Boltzmann equation in r2SCAN run on V8O [P4_2/mnm, tetragonal] finished: off-diagonal fraction κOD/κL at room temperature (BTE, r2SCAN) = 1.34 %, average frequency-normalised phonon broadening at room temperature at the r2SCAN level = 0.3 %
Boltzmann equation in r2SCAN run on ordered Ba0.5Sr0.5Y2O4 [Pmc2_1, orthorhombic] finished: off-diagonal fraction κOD/κL at room temperature (BTE, r2SCAN) = 11.99 %, max-to-min anisotropy ratio of the phonon thermal conductivity at room temperature from r²SCAN BTE calculations = 2.85, 300 K lattice thermal conductivity (LTC) in the lowest-κ direction from r2SCAN Boltzmann transport calculations = 2.28 W/mK, average phonon linewidth-to-frequency ratio at room temperature from the Boltzmann transport equation with r2SCAN = 2.55 %, average κL (r2SCAN, 300 K) = 3.81 W/mK
Boltzmann equation in r2SCAN run on Gd3SbO3 [C2/m, monoclinic] finished: off-diagonal fraction κOD/κL at room temperature (BTE, r2SCAN) = 8.71 %, average frequency-normalised phonon broadening at room temperature at the r2SCAN level = 3.1 %
Boltzmann equation in r2SCAN run on Bi2NiO6 [P42/mnm] finished: off-diagonal fraction κOD/κL at room temperature (BTE, r2SCAN) = 3.00 %, average phonon linewidth-to-frequency ratio at room temperature from the Boltzmann transport equation with r2SCAN = 1.60 %
Boltzmann equation in r2SCAN run on Cu2CdSiTeS3 [Cm] finished: off-diagonal fraction κOD/κL at room temperature (BTE, r2SCAN) = 2.84 %, max-to-min anisotropy ratio of the phonon thermal conductivity at room temperature from r²SCAN BTE calculations = 1.23, 300 K lattice thermal conductivity (LTC) in the lowest-κ direction from r2SCAN Boltzmann transport calculations = 3.11 W/mK, average phonon linewidth-to-frequency ratio at room temperature from the Boltzmann transport equation with r2SCAN = 3.78 %, average κL (r2SCAN, 300 K) = 3.44 W/mK
Boltzmann equation in r2SCAN run on Zn2PN3 [Cmc2_1, orthorhombic] finished: off-diagonal fraction κOD/κL at room temperature (BTE, r2SCAN) = 0.64 %, max-to-min anisotropy ratio of the phonon thermal conductivity at room temperature from r²SCAN BTE calculations = 1.25, r2SCAN phonon thermal conductivity κph in the direction of poorest heat conduction at room temperature = 26.88 W/mK, average phonon linewidth-to-frequency ratio at room temperature from the Boltzmann transport equation with r2SCAN = 1.06 %, orientation-averaged phonon thermal conductivity at room temperature from r²SCAN Boltzmann transport calculations = 30.07 W/mK
Boltzmann equation in r2SCAN+rVV10 run on Cu2MgSiTe4 [I-42m, tetragonal] finished: off-diagonal fraction κOD/κL at room temperature (BTE, r2SCAN) = 1.12 %, max-to-min anisotropy ratio of the phonon thermal conductivity at room temperature from r²SCAN BTE calculations = 1.26, 300 K lattice thermal conductivity (LTC) in the lowest-κ direction from r2SCAN Boltzmann transport calculations = 5.19 W/mK, average phonon linewidth-to-frequency ratio at room temperature from the Boltzmann transport equation with r2SCAN = 1.26 %, direction-averaged lattice thermal conductivity κL at room temperature from dispersion-corrected r2SCAN = 6.08 W/mK
Boltzmann equation in r2SCAN run on ordered Mg0.75Hg0.25O [Pmn2_1, orthorhombic] finished: off-diagonal fraction κOD/κL at room temperature (BTE, r2SCAN) = 3.04 %, max-to-min anisotropy ratio of the phonon thermal conductivity at room temperature from r²SCAN BTE calculations = 1.58, 300 K lattice thermal conductivity (LTC) in the lowest-κ direction from r2SCAN Boltzmann transport calculations = 8.30 W/mK, average phonon linewidth-to-frequency ratio at room temperature from the Boltzmann transport equation with r2SCAN = 1.16 %, orientation-averaged phonon thermal conductivity at room temperature from r²SCAN Boltzmann transport calculations = 10.70 W/mK